tetragonal As1 Cu4 La2 P3 (space group P-4m2, No. 115) was studied in r2SCAN, where its C<sub>11</sub> equals 153 GPa, its C<sub>12</sub> equals 82.8 GPa, its C<sub>13</sub> equals 82.8 GPa, its C<sub>33</sub> equals 168 GPa, its C<sub>44</sub> equals 62.8 GPa and its C<sub>66</sub> equals 29.7 GPa.

Within r²SCAN+U, rhombohedral Cr1 In2 O6 V1 (space group R3, No. 146) is found to have a C<sub>11</sub> of 328 GPa, a C<sub>12</sub> of 182 GPa, a C<sub>13</sub> of 131 GPa, a C<sub>33</sub> of 244 GPa, a C<sub>44</sub> of 61.2 GPa and a C<sub>14</sub> of 17.3 GPa.

Within r2SCAN, triclinic Au1 O6 Y3 (space group P-1, No. 2) is found to have a C<sub>44</sub> of 66.5 GPa, a C<sub>55</sub> of 83.2 GPa, a C<sub>66</sub> of 57.8 GPa, a C<sub>14</sub> of 6.3 GPa, a C<sub>15</sub> of -9.7 GPa and a C<sub>16</sub> of -3.9 GPa.

Within r²SCAN+U, orthorhombic Mn2 O8 Ta1 Zr1 (space group Cmmm, No. 65) is found to have a C<sub>11</sub> of 486 GPa, a C<sub>12</sub> of 25.4 GPa, a C<sub>13</sub> of 111 GPa, a C<sub>22</sub> of 325 GPa, a C<sub>23</sub> of 151 GPa and a C<sub>33</sub> of 469 GPa.

monoclinic aluminum orthophosphate (AlPO<sub>4</sub>) (space group P2<sub>1</sub>, No. 4) was studied in r2SCAN, where its C<sub>44</sub> equals 18.8 GPa, its C<sub>55</sub> equals 24.6 GPa, its C<sub>66</sub> equals 24.5 GPa, its C<sub>15</sub> equals 9.1 GPa, its C<sub>25</sub> equals 18.0 GPa and its C<sub>35</sub> equals -5.1 GPa.

Within r2SCAN, monoclinic Al1 Ga1 In2 S6 (space group C2/c, No. 15) is found to have a C<sub>46</sub> of 8.1 GPa.

tetragonal Ni4 Pt3 (space group I4/mmm, No. 139) was studied in r2SCAN, where its C<sub>11</sub> equals 376 GPa, its C<sub>12</sub> equals 157 GPa, its C<sub>13</sub> equals 197 GPa, its C<sub>33</sub> equals 269 GPa, its C<sub>44</sub> equals 130 GPa and its C<sub>66</sub> equals 91.5 GPa.

monoclinic Ca1 Fe4 La3 O12 (space group Pm, No. 6) was studied in r²SCAN+U, where its C<sub>44</sub> equals 96.3 GPa, its C<sub>55</sub> equals 79.3 GPa, its C<sub>66</sub> equals 87.4 GPa, its C<sub>15</sub> equals -4.1 GPa, its C<sub>25</sub> equals 10.9 GPa and its C<sub>35</sub> equals -3.9 GPa.

Within r2SCAN, TiCo4Zn3 (space group I4/mmm) is found to have a C<sub>11</sub> of 282 GPa, a C<sub>12</sub> of 28.6 GPa, a C<sub>13</sub> of 107 GPa, a C<sub>33</sub> of 209 GPa, a C<sub>44</sub> of 118 GPa and a C<sub>66</sub> of 46.2 GPa.

Within r²SCAN+rVV10, monoclinic P1 Se2 Te3 Y6 (space group C2/m, No. 12) is found to have a C<sub>11</sub> of 126 GPa, a C<sub>12</sub> of 41.0 GPa, a C<sub>13</sub> of 54.5 GPa, a C<sub>22</sub> of 125 GPa, a C<sub>23</sub> of 55.9 GPa and a C<sub>33</sub> of 117 GPa.

marcasite-type osmium diantimonide was studied in r2SCAN, where its C<sub>44</sub> equals 64.6 GPa, its C<sub>55</sub> equals 114 GPa and its C<sub>66</sub> equals 138 GPa.

BiCO3 (space group R-3m) was studied in r²SCAN+rVV10, where its C<sub>11</sub> equals 201 GPa, its C<sub>12</sub> equals 103 GPa, its C<sub>13</sub> equals 9.7 GPa, its C<sub>33</sub> equals 55.9 GPa, its C<sub>44</sub> equals 8.6 GPa and its C<sub>14</sub> equals -4.1 GPa.

trigonal Cs2 H6 Ir1 Na1 (space group P-3m1, No. 164) was studied in r2SCAN, where its C<sub>11</sub> equals 25.9 GPa, its C<sub>12</sub> equals 9.5 GPa, its C<sub>13</sub> equals -2.0 GPa, its C<sub>33</sub> equals 48.7 GPa, its C<sub>44</sub> equals 3.2 GPa and its C<sub>14</sub> equals 0.2 GPa.

Within r2SCAN, tetragonal Fe1 Rh6 Ru1 (space group P4/mmm, No. 123) is found to have a C<sub>11</sub> of 425 GPa, a C<sub>12</sub> of 196 GPa, a C<sub>13</sub> of 188 GPa, a C<sub>33</sub> of 415 GPa, a C<sub>44</sub> of 188 GPa and a C<sub>66</sub> of 193 GPa.

Within r2SCAN, monoclinic Au2 Ca2 Ga3 (space group C2/m, No. 12) is found to have a C<sub>11</sub> of 114 GPa, a C<sub>12</sub> of 51.2 GPa, a C<sub>13</sub> of 41.3 GPa, a C<sub>22</sub> of 125 GPa, a C<sub>23</sub> of 56.9 GPa and a C<sub>33</sub> of 100 GPa.

monoclinic Ca2 Ir1 Ni1 O6 (space group C2/m, No. 12) was studied in r²SCAN+U, where its C<sub>44</sub> equals 53.4 GPa, its C<sub>55</sub> equals 72.3 GPa, its C<sub>66</sub> equals 31.6 GPa, its C<sub>15</sub> equals -7.0 GPa, its C<sub>25</sub> equals -15.1 GPa and its C<sub>35</sub> equals -22.2 GPa.